{"formula": "quartz (SiO2)", "sg": "P3_221, no. 154", "case": "nearest-neighbor P_Si–F_i pair, charge state +1, C1 symmetry", "xc": "HSE06 at r2SCAN's lattice", "mean separation of the defect's phosphorus atom from 4 neighbouring oxygen atoms [Å]": 1.524, "bond length r(F–Si) in the defect centre [Å]": 1.634}